First-principles data

Task: estimate the DFT (PBEsol) result for the (11-20) facet of Au2InSnBi2 (#160) (film 7.1 angstroms in thickness).
Answer: surface energy 0.53 J/m2

Task: estimate the r2SCAN meta-GGA result for the (11-20) facet of In2GaAl2P5 (#160) (film 4.0 angstroms in thickness).
Answer: surface energy 0.66 J/m2

Task: estimate the DFT (PBE) result for the (0001) facet of hcp Cd (#194) (film 22.6 angstroms in thickness) (remark: doubtful: it includes the strain energy of another functional's geometry).
Answer: surface energy 0.20 J/m2
In experiments on Cd (phase not stated), the mean surface energy is 0.67 J/m² (573 K).

Q: What does DFT (PBE) give for the (110) facet of VMoNi4 (#12) (film 4.9 angstroms in thickness)?
A: The surface energy is 2.83 J/m2.

Task: estimate the PET-OMat-S (machine-learned potential) result for the (10-10) facet of NbW2 (#164) (film 15.6 angstroms in thickness).
Answer: surface energy 3.27 J/m2

Task: estimate the r2SCAN meta-GGA result for the (110) surface of CuSn4 (Ccce) (8.3 Å film) (remark: doubtful: it includes the strain energy of another functional's geometry).
Answer: surface energy 0.40 J/m2

Q: What does vdW-DF give for the (010) surface of PtPdSi2 (Pmn21) (5.5 Å film)?
A: The surface energy is 1.37 J/m2.

Q: What does DFT (PBEsol) give for the (101) facet of Zr2Ir (#140) (film 10.6 angstroms in thickness)?
A: The surface energy is 1.98 J/m2.

Task: estimate the DFT (PBE) result for the (11-20) facet of Sn3CGe2 (#156) (film 4.1 angstroms in thickness) (remark: doubtful: it includes the strain energy of another functional's geometry).
Answer: surface energy 0.43 J/m2

Task: estimate the WC result for the (100) facet of TiTaSi2 (#71) (film 8.9 angstroms in thickness) (remark: doubtful: it includes the strain energy of another functional's geometry).
Answer: surface energy 2.26 J/m2

Q: What does MACE-MPA-0 (machine-learned potential) give for the (100) facet of alpha-LiFeO2-type LiInO2 (film 8.7 angstroms in thickness)?
A: The surface energy is 0.70 J/m2.

Task: estimate the DFT (PBEsol) result for the (10-10) facet of WN (#186) (film 5.0 angstroms in thickness).
Answer: surface energy 1.40 J/m2

Task: estimate the PET-OMAD-S (machine-learned potential) result for the (010) facet of Ta3CN2 (#38) (film 9.2 angstroms in thickness).
Answer: surface energy 3.19 J/m2

Task: estimate the DFT (PBEsol) result for the (010) facet of IrCo2Al (#71) (film 6.1 angstroms in thickness).
Answer: surface energy 2.20 J/m2

Q: What does r2SCAN meta-GGA give for the (100) facet of ordered In0.8Ga0.2As (#44) (film 8.6 angstroms in thickness) (remark: doubtful: it includes the strain energy of another functional's geometry)?
A: The surface energy is 0.57 J/m2.

Task: estimate the PBE+D3(BJ) result for the (11-20) facet of Al4P2AsSb (#160) (film 4.0 angstroms in thickness) (remark: doubtful: it includes the strain energy of another functional's geometry).
Answer: surface energy 0.76 J/m2